Nb5CN4 (110) in I4/m, 4.9 Å film
functional: DFT-PBE
DOS near EF (about ±0.2 eV): 0.486 states/eV per atom

MoPI in P6_3mc, nanosheet, 3 layers
functional: DFT (LDA)
DOS near EF (about ±0.2 eV): 0.391 states/eV per atom

hcp thallium
functional: PBEsol+SOC
DOS near EF (about ±0.2 eV): 0.423 states/eV per atom
Fermi-surface average of vF: 10.33 10⁵ m/s

Hf (hafnium), slab cut parallel to the (10-10) plane, about 11 Å thick, with Sc for the outermost Hf
functional: DFT-PBEsol
DOS near EF (about ±0.2 eV): 1.115 states/eV per atom

rock-salt indium arsenide in Fm-3m
functional: LDA (VWN)
DOS near EF (about ±0.2 eV): 0.608 states/eV per atom
Fermi-surface average of vF: 8.235 10⁵ m/s

RuCo2 in C2/m
functional: DFT-PBEsol
DOS near EF (about ±0.2 eV): 1.212 states/eV per atom
spin polarization near EF: -2.98 %
maximum atom-resolved spin moment: 1.381 μ_B

Rh3Te4 in C2/m
functional: AM05
DOS near EF (about ±0.2 eV): 0.561 states/eV per atom

LaCoSi, slab cut parallel to the (100) plane, about 8 Å thick (on the ordered crystal's own axes)
functional: DFT-PBEsol
DOS near EF (about ±0.2 eV): 0.570 states/eV per atom

W3GeSi5 (010) in Fmm2, 13.7 Å film
functional: r2SCAN+SOC
DOS near EF (about ±0.2 eV): 0.388 states/eV per atom

Ti4CN3 (110) in P4/mmm, 8.5 Å film
functional: DFT-PBEsol
DOS near EF (about ±0.2 eV): 0.369 states/eV per atom

TiSSe in P3m1, sheet, 3 layers
functional: DFT (LDA)
DOS near EF (about ±0.2 eV): 0.251 states/eV per atom

Pt2Si (diplatinum silicide) in I4/mmm, (100)-oriented surface, 11.9 Å film
functional: DFT-PBE
DOS near EF (about ±0.2 eV): 0.394 states/eV per atom